Simulation summary

According to PBEsol, indium oxide (Pbcn) has an energy relative to the Ia$\bar{3}$ phase of 39.03 meV/atom.

At the PBE level, open-framework silicon (Si24) (Cmcm) (remark: doubtful: it includes the strain energy of another functional's geometry) shows an energy relative to the Ia$\bar{3}$ phase of -67.82 meV/atom.